Calculated properties

Task: estimate the r²SCAN result for tetragonal Pd3 Pt1 Sb4 Sr2 (P-4m2, tetragonal).
Answer: electrons per atom (filled shells, Pd 4d) 9.4, band centre from the Fermi level (filled shells, Pd 4d) -3.36 eV, electrons per atom (filled shells, Pt 5d) 9.2, band centre from the Fermi level (filled shells, Pt 5d) -3.32 eV, electrons per atom (filled shells, Sb 5s) 1.7 and band centre from the Fermi level (filled shells, Sb 5s) -9.71 eV